Computed values

formula	space group	case	theory	remark	net magnetic moment [μB/atom]
CoFeSnTi (110)	F-43m, No. 216	4.2 Å thin film	SOGGA	doubtful	0.4
AlCoCuRu (110)	F-43m, No. 216	4.1 Å thin film	HSE06 hybrid DFT	-	0.8